Computed values

Ni3Co2Cu [P-3m1], on the lattice of Ti3Co2Cu
functional: PBEsol
electronic density of states near the Fermi level (within about 0.2 eV): 1.828 states/eV per atom
degree of spin polarisation around EF: -80.48 %
largest on-site spin moment: 1.954 μB

LaPdSn [P-62m, No. 189], uniaxial strain ε = +4.5% along [11-20]
functional: rSCAN
electronic density of states near the Fermi level (within about 0.2 eV): 0.274 states/eV per atom

Sn4S5 [I4/m, No. 87]
functional: PBEsol
electronic density of states near the Fermi level (within about 0.2 eV): 0.420 states/eV per atom

CuSc2O [R3m, No. 160]
functional: WC
electronic density of states near the Fermi level (within about 0.2 eV): 0.760 states/eV per atom
average band velocity magnitude at EF: 2.308 10⁵ m/s

Hf2OS [P63/mmc], on the lattice of Hf2CS
functional: revTPSS
electronic density of states near the Fermi level (within about 0.2 eV): 0.792 states/eV per atom

TaSi2 [P4/nmm]
functional: WC
electronic density of states near the Fermi level (within about 0.2 eV): 0.337 states/eV per atom

orthorhombic tungsten monoboride, uniaxial strain ε = +0.5% along [001]
functional: HSE06
electronic density of states near the Fermi level (within about 0.2 eV): 0.318 states/eV per atom
average band velocity magnitude at EF: 7.705 10⁵ m/s

Ca2CuSnN [P4/mmm, No. 123]
functional: AM05
electronic density of states near the Fermi level (within about 0.2 eV): 0.769 states/eV per atom

zirconium disilicide [P6_422, No. 181], keeping the TaSi2 lattice
functional: WC
electronic density of states near the Fermi level (within about 0.2 eV): 0.433 states/eV per atom

Ti2HfZn [I4/mmm, No. 139]
functional: PBEsol
electronic density of states near the Fermi level (within about 0.2 eV): 0.854 states/eV per atom
average band velocity magnitude at EF: 2.232 10⁵ m/s
polycrystalline shear modulus in the Voigt-Reuss-Hill approximation: 51.13 GPa
VRH Young's modulus: 133.6 GPa
single-crystal elastic constant C11: 163.4 GPa
single-crystal elastic constant C12: 116.8 GPa

Sn3Si4C3 [R3m, No. 160], +3% (0001) biaxial strain, out-of-plane dimension fixed
functional: r2SCAN
remark: doubtful
electronic density of states near the Fermi level (within about 0.2 eV): 0.098 states/eV per atom
strain energy per atom: 19.25 meV/atom

face-centered cubic palladium, +1.6% equibiaxial strain in (110)
functional: HSE06
electronic density of states near the Fermi level (within about 0.2 eV): 1.444 states/eV per atom
average band velocity magnitude at EF: 3.899 10⁵ m/s
strain energy per atom: 3.600 meV/atom
mean in-plane normal stress in the tension-positive convention: 2.433 GPa

IrCu [P4mm, No. 99]
functional: BLYP
electronic density of states near the Fermi level (within about 0.2 eV): 1.079 states/eV per atom

Y3Ag2Al [P4/mmm]
functional: WC
electronic density of states near the Fermi level (within about 0.2 eV): 0.622 states/eV per atom

MgZr [P-3m1, No. 164]
functional: TM
electronic density of states near the Fermi level (within about 0.2 eV): 0.715 states/eV per atom

Au3Cu5 [Cmmm, No. 65]
functional: HSE06
electronic density of states near the Fermi level (within about 0.2 eV): 0.232 states/eV per atom